Computed values

Task: estimate the DFT (r2SCAN) result for NbCaO$_2$N (P2$_1$/c) (remark: has imaginary modes; without LO-TO splitting).
Answer: highest optical phonon frequency at Γ 884 cm⁻¹

Task: estimate the DFT (r2SCAN) result for kieserite-type MgSeO4·H2O (C2/c) (remark: without LO-TO splitting).
Answer: highest optical phonon frequency at Γ 3304 cm⁻¹

Task: estimate the DFT (r2SCAN) result for HfGaF$_5$ (C2/c) (remark: has imaginary modes; without LO-TO splitting).
Answer: highest optical phonon frequency at Γ 627 cm⁻¹

Task: estimate the r2SCAN+U result for CeMnAs$_2$O$_8$ (I-4m2) (remark: without LO-TO splitting).
Answer: highest optical phonon frequency at Γ 901 cm⁻¹

Q: What does r2SCAN+rVV10 give for Bi$_2$CaS$_4$ (Pnma) (remark: without LO-TO splitting)?
A: The highest optical phonon frequency at Γ is 298 cm⁻¹.

Q: What does DFT (r2SCAN) give for fluorite NpO$_2$ (remark: without LO-TO splitting)?
A: The highest optical phonon frequency at Γ is 441 cm⁻¹.

Q: What does DFT (r2SCAN) give for ScRbHBP$_2$O$_9$ (P-1) (remark: without LO-TO splitting)?
A: The highest optical phonon frequency at Γ is 3710 cm⁻¹.

Q: What does DFT (r2SCAN) give for Bi$_3$TeO$_9$B (P6$_3$) (remark: without LO-TO splitting)?
A: The highest optical phonon frequency at Γ is 1280 cm⁻¹.